Simulation summary

* amorphous Si₃N₄ slab terminated by NH₂ (4.3 nm⁻²) and NH (4.3 nm⁻²), surface N atom (bonded to 3 Si; 3.7 Å below the adsorbate-free surface's top heavy atom) beside intact adsorbed Zr(NMe2)4, coverage 0.86 × 10¹⁴ cm⁻²: HSE06 ΔSCF on r2SCAN+rVV10 geometries (remark: its lab check passed, but had no case like this; one small patch, and a learned potential made the glass; the surface is metastable, as it has a lower form; partly dissociated, with a bond stretched by over 18%; a bond of the surface opens) core-level N 1s binding energy (from the vacuum level of the adsorbate-free surface, calibrated to one measured line) 401.29 eV, core-level N 1s binding-energy shift (relative to the substrate's own line) 0.22 eV
* α-cristobalite SiO2(101) with 4.9 single silanols per nm², N atom (in C9H17N2Zr; bonded to 2 C and Zr; accepting an H bond from O; one of 2 alike) of the adsorbed product of the step O-H* + ZrCp(NMe2)3 → O-Zr(C5H5)(NMe2)2* + HNMe2, coverage 0.61 per nm²: r2SCAN ΔSCF on r2SCAN+rVV10 geometries (remark: its lab check passed, but had no case like this; the product may have lower forms) core-level N 1s binding energy (from the vacuum level of the adsorbate-free surface, calibrated to one measured line) 403.48 eV